Simulation summary

Formula; Space group; Theory; Result
HfRuAl5; P4/mmm; r²SCAN; "ħω_p (intraband, unscreened) 5.19 eV; smallest principal Drude plasma energy ħω_p 4.80 eV; ħω of the lowest plasmon 17.21 eV; solar-weighted absorptance of an optically thick sample 45 %; daylight transmittance of a 10 nm film 26 %; hyperbolic bandwidth 0.00 eV"
ScMgNiPt; #216; r²SCAN; "ħω_p (intraband, unscreened) 6.28 eV; ħω of the lowest plasmon 13.40 eV; plasmonic figure of merit −ε′/ε″ at 633 nm 0.67; solar-weighted absorptance of an optically thick sample 33 %; daylight transmittance of a 10 nm film 45 %; mean interband ε″ (800–2500 nm) 21"
ZrNbCu2Ge4; #99; r²SCAN; "ħω_p (intraband, unscreened) 3.22 eV; smallest principal Drude plasma energy ħω_p 1.84 eV; ħω of the lowest plasmon 18.14 eV; solar-weighted absorptance of an optically thick sample 44 %; daylight transmittance of a 10 nm film 18 %; hyperbolic bandwidth 0.07 eV"
NbRh4Ga5; P4/mmm; r²SCAN; "ħω_p (intraband, unscreened) 3.92 eV; smallest principal Drude plasma energy ħω_p 3.62 eV; ħω of the lowest plasmon 19.07 eV; plasmonic figure of merit −ε′/ε″ at 633 nm 0.04; solar-weighted absorptance of an optically thick sample 43 %; daylight transmittance of a 10 nm film 27 %"
Ca2NiIr3Sb4; P-4m2; r²SCAN; "ħω_p (intraband, unscreened) 3.87 eV; smallest principal Drude plasma energy ħω_p 2.09 eV; ħω of the lowest plasmon 16.99 eV; plasmonic figure of merit −ε′/ε″ at 633 nm 0.31; solar-weighted absorptance of an optically thick sample 43 %; daylight transmittance of a 10 nm film 41 %"
Y3Zn2Ge4; #12; r²SCAN; "ħω_p (intraband, unscreened) 2.90 eV; smallest principal Drude plasma energy ħω_p 2.19 eV; ħω of the lowest plasmon 15.07 eV; solar-weighted absorptance of an optically thick sample 45 %; daylight transmittance of a 10 nm film 22 %; hyperbolic bandwidth 0.00 eV"
Y3ScZn4; #166; r²SCAN; "ħω_p (intraband, unscreened) 3.91 eV; smallest principal Drude plasma energy ħω_p 3.82 eV; ħω of the lowest plasmon 12.94 eV; solar-weighted absorptance of an optically thick sample 48 %; daylight transmittance of a 10 nm film 28 %; hyperbolic bandwidth 0.00 eV"
Pd4PtZn5; #123; r²SCAN; "ħω_p (intraband, unscreened) 7.17 eV; smallest principal Drude plasma energy ħω_p 6.38 eV; plasmonic figure of merit −ε′/ε″ at 633 nm 0.53; solar-weighted absorptance of an optically thick sample 33 %; daylight transmittance of a 10 nm film 36 %; hyperbolic bandwidth 0.00 eV"
AcCdSi; #74; r²SCAN; "ħω_p (intraband, unscreened) 3.77 eV; smallest principal Drude plasma energy ħω_p 2.82 eV; ħω of the lowest plasmon 11.57 eV; solar-weighted absorptance of an optically thick sample 47 %; daylight transmittance of a 10 nm film 25 %; hyperbolic bandwidth 0.00 eV"
Ni5Ir; P-62m; r²SCAN; "ħω_p (intraband, unscreened) 4.67 eV; smallest principal Drude plasma energy ħω_p 4.33 eV; plasmonic figure of merit −ε′/ε″ at 633 nm 0.42; solar-weighted absorptance of an optically thick sample 29 %; daylight transmittance of a 10 nm film 15 %; hyperbolic bandwidth 0.00 eV"
ScPd2Si2; #36; r²SCAN; "ħω_p (intraband, unscreened) 3.51 eV; smallest principal Drude plasma energy ħω_p 3.11 eV; ħω of the lowest plasmon 17.54 eV; plasmonic figure of merit −ε′/ε″ at 633 nm 0.05; solar-weighted absorptance of an optically thick sample 46 %; daylight transmittance of a 10 nm film 30 %"
SrScAl4; #216; r²SCAN; "ħω_p (intraband, unscreened) 4.17 eV; ħω of the lowest plasmon 13.56 eV; solar-weighted absorptance of an optically thick sample 40 %; daylight transmittance of a 10 nm film 16 %; mean interband ε″ (800–2500 nm) 35"
SrAuIn2; Cmcm; r²SCAN; "ħω_p (intraband, unscreened) 4.19 eV; smallest principal Drude plasma energy ħω_p 3.79 eV; ħω of the lowest plasmon 11.04 eV; plasmonic figure of merit −ε′/ε″ at 633 nm 0.04; solar-weighted absorptance of an optically thick sample 39 %; daylight transmittance of a 10 nm film 20 %"
Ca2PdGa7; P-4m2; r²SCAN; "ħω_p (intraband, unscreened) 5.02 eV; smallest principal Drude plasma energy ħω_p 3.32 eV; ħω of the lowest plasmon 13.41 eV; plasmonic figure of merit −ε′/ε″ at 633 nm 0.02; solar-weighted absorptance of an optically thick sample 38 %; daylight transmittance of a 10 nm film 16 %"
Nb2Te3; #11; r²SCAN; "ħω_p (intraband, unscreened) 1.52 eV; smallest principal Drude plasma energy ħω_p 1.00 eV; ħω of the lowest plasmon 19.60 eV; solar-weighted absorptance of an optically thick sample 57 %; daylight transmittance of a 10 nm film 32 %; hyperbolic bandwidth 0.00 eV"
Sr3Al2Ge2; #71; r²SCAN; "ħω_p (intraband, unscreened) 2.32 eV; smallest principal Drude plasma energy ħω_p 0.72 eV; ħω of the lowest plasmon 0.69 eV; interband threshold energy Eib 0.74 eV; transparency bandwidth above the plasmon resonance 0.05 eV; solar-weighted absorptance of an optically thick sample 59 %"
Y3Ru2Zn4; #12; r²SCAN; "ħω_p (intraband, unscreened) 3.14 eV; smallest principal Drude plasma energy ħω_p 2.79 eV; ħω of the lowest plasmon 13.33 eV; plasmonic figure of merit −ε′/ε″ at 633 nm 0.16; solar-weighted absorptance of an optically thick sample 41 %; daylight transmittance of a 10 nm film 22 %"
La2NiPd; #11; r²SCAN; "ħω_p (intraband, unscreened) 4.37 eV; smallest principal Drude plasma energy ħω_p 3.74 eV; ħω of the lowest plasmon 11.24 eV; plasmonic figure of merit −ε′/ε″ at 633 nm 0.11; solar-weighted absorptance of an optically thick sample 42 %; daylight transmittance of a 10 nm film 25 %"
Zr4CSb2As; #164; r²SCAN; "ħω_p (intraband, unscreened) 3.14 eV; smallest principal Drude plasma energy ħω_p 2.79 eV; ħω of the lowest plasmon 17.78 eV; solar-weighted absorptance of an optically thick sample 47 %; daylight transmittance of a 10 nm film 25 %; hyperbolic bandwidth 0.00 eV"
HoOs2Si2; #139; r²SCAN; "ħω_p (intraband, unscreened) 4.83 eV; smallest principal Drude plasma energy ħω_p 4.43 eV; ħω of the lowest plasmon 21.17 eV; plasmonic figure of merit −ε′/ε″ at 633 nm 0.01; solar-weighted absorptance of an optically thick sample 47 %; daylight transmittance of a 10 nm film 46 %"
In2SnSbTe4; #10; r2SCAN+rVV10; "ħω_p (intraband, unscreened) 3.96 eV; smallest principal Drude plasma energy ħω_p 3.88 eV; ħω of the lowest plasmon 14.65 eV; plasmonic figure of merit −ε′/ε″ at 633 nm 0.27; solar-weighted absorptance of an optically thick sample 34 %; daylight transmittance of a 10 nm film 14 %"
Zr4Ru2In5; #10; r²SCAN; "ħω_p (intraband, unscreened) 3.02 eV; smallest principal Drude plasma energy ħω_p 2.43 eV; ħω of the lowest plasmon 13.96 eV; solar-weighted absorptance of an optically thick sample 42 %; daylight transmittance of a 10 nm film 21 %; hyperbolic bandwidth 0.00 eV"
YbAgGe; #189; r²SCAN; "ħω_p (intraband, unscreened) 2.86 eV; smallest principal Drude plasma energy ħω_p 2.50 eV; solar-weighted absorptance of an optically thick sample 52 %; daylight transmittance of a 10 nm film 30 %; mean interband ε″ (800–2500 nm) 19"
Zr4PdC2; #63; r²SCAN; "ħω_p (intraband, unscreened) 2.93 eV; smallest principal Drude plasma energy ħω_p 1.62 eV; ħω of the lowest plasmon 15.51 eV; solar-weighted absorptance of an optically thick sample 47 %; daylight transmittance of a 10 nm film 35 %; hyperbolic bandwidth 0.00 eV"
Ag3SeF2; #71; r²SCAN; "ħω_p (intraband, unscreened) 3.20 eV; smallest principal Drude plasma energy ħω_p 0.84 eV; ħω of the lowest plasmon 2.73 eV; interband threshold energy Eib 0.35 eV; transparency bandwidth above the plasmon resonance 0.35 eV; solar-weighted absorptance of an optically thick sample 64 %"
Sc2AgIn; #123; r²SCAN; "ħω_p (intraband, unscreened) 4.02 eV; smallest principal Drude plasma energy ħω_p 3.94 eV; ħω of the lowest plasmon 11.99 eV; solar-weighted absorptance of an optically thick sample 50 %; daylight transmittance of a 10 nm film 34 %; hyperbolic bandwidth 0.00 eV"
Y2AgZn16; R3m; r²SCAN; "ħω_p (intraband, unscreened) 3.95 eV; ħω of the lowest plasmon 12.18 eV; solar-weighted absorptance of an optically thick sample 35 %; daylight transmittance of a 10 nm film 16 %; hyperbolic bandwidth 0.00 eV; mean interband ε″ (800–2500 nm) 49"
Y3Pt2Si4; #12; r²SCAN; "ħω_p (intraband, unscreened) 3.26 eV; smallest principal Drude plasma energy ħω_p 2.51 eV; ħω of the lowest plasmon 16.08 eV; plasmonic figure of merit −ε′/ε″ at 633 nm 0.18; solar-weighted absorptance of an optically thick sample 48 %; daylight transmittance of a 10 nm film 39 %"
PdAgSb4; P21/c; r²SCAN; "ħω_p (intraband, unscreened) 4.10 eV; smallest principal Drude plasma energy ħω_p 4.01 eV; ħω of the lowest plasmon 15.33 eV; plasmonic figure of merit −ε′/ε″ at 633 nm 0.20; solar-weighted absorptance of an optically thick sample 35 %; daylight transmittance of a 10 nm film 15 %"
Sc2Se; #12; r²SCAN; "ħω_p (intraband, unscreened) 2.41 eV; smallest principal Drude plasma energy ħω_p 1.85 eV; ħω of the lowest plasmon 10.22 eV; solar-weighted absorptance of an optically thick sample 55 %; daylight transmittance of a 10 nm film 35 %; hyperbolic bandwidth 0.00 eV"
Co4Ir; #87; r²SCAN; "ħω_p (intraband, unscreened) 6.17 eV; smallest principal Drude plasma energy ħω_p 6.09 eV; plasmonic figure of merit −ε′/ε″ at 633 nm 0.24; solar-weighted absorptance of an optically thick sample 32 %; daylight transmittance of a 10 nm film 17 %; mean interband ε″ (800–2500 nm) 42"
RhS4; #14; r2SCAN+rVV10; "ħω_p (intraband, unscreened) 2.44 eV; smallest principal Drude plasma energy ħω_p 0.98 eV; ħω of the lowest plasmon 1.17 eV; transparency bandwidth above the plasmon resonance 0.00 eV; solar-weighted absorptance of an optically thick sample 62 %; daylight transmittance of a 10 nm film 44 %"